DFT results

reaction NiCp(NO)* → Ni(Cp)* + NO* on Ni/Si-terminated NiSi(111) precovered with 5.2 CH3 per nm², in-plane cell area 1.16 nm²
functional: optB88-vdW//rev-vdW-DF2
remark: the same calculation in rev-vdW-DF2 missed its lab check on clean surfaces' barriers; the layer rearranges into a higher form than its reference, and a lower one may exist
TS energy vs. gas-phase reactant: -0.59 eV
ΔEa,app (covered − clean), with gas-phase reference states: 1.98 eV

Si₃Ge (P-4m2) doped with magnesium to 7.5×10²⁰ cm⁻³ (2.08% of the silicon sites), ordered alloy host, neutral dopants in a periodic supercell, site with 2 Si and 2 Ge neighbors, lattice fixed at undoped r2SCAN values, C2v site, without spin-orbit coupling
functional: HSE06 on r2SCAN geometries
remark: not checked against measurements; its carriers are neither clearly free nor bound; the valence band edge is ill-defined
calculated lowest minority-spin in-gap impurity band centre, E − E_VBM: 0.10 eV
calculated bottom of the lowest minority-spin impurity band in the gap, above the valence band edge: 0.04 eV
calculated upper band edge of the lowest minority-channel dopant band within the bandgap, referenced to the VBM: 0.40 eV
filling fraction of the lowest-lying minority-spin impurity band within the gap: 64 %
localisation on the Mg atom of the lowest minority-spin in-gap impurity band: 5 %
contribution of the neighbors of Mg to the lowest minority-spin impurity band in the gap: 35 %

hydroxylated, reconstructed tetragonal SrTiO₃(001) with a SrO termination, twofold Sr-bridging OH and lattice OH, following replacement of 5.0 OH per nm² by Br, reaction OH(surface) + HBr(g) → Br(surface) + H2O(g), surface area of 1.21 nm² per cell
functional: HSE06//r2SCAN+rVV10
remark: not checked against measurements; a rebuilt layer, which a real surface needn't reach
mean reaction energy between zero coverage and this coverage: -0.87 eV
avg. reaction energy, initial coverage 3.3 nm⁻², final coverage as stated: -0.46 eV

HCOOH* dissociation to HCOO* + H* on N(CH₃)₂/Mo(110) with 4.5 N(CH₃)₂ species/nm², in-plane cell area 1.12 nm²
functional: RPBE//rev-vdW-DF2
remark: not checked against measurements; the layer rearranges into a higher form than its reference, and a lower one may exist; an adsorbed state may be short-lived
energy of reaction with all species adsorbed separately: -0.85 eV